formula, case, functional, remark, result
gas-phase reaction cyclo[C(C(CH2)(CH3))CHCHC(CH3)CHCH] → cyclo[C(C(CH2)(CH3))CHCHC(CH2)CHCH] + H, -, RPBE//PBE0-D3(BJ), not checked against measurements, Δ_rH(298 K) 340.4 kJ/mol
12-formula-unit anatase TiO2 cell containing 2 Sc_Ti and 1 oxygen vacancy (V_O), "relaxed to zero stress, lowest-energy configuration sampled, SG P1", DD-PBE0 on r²SCAN+rVV10 geometries, not checked against measurements, calculated bandgap energy 4.37 eV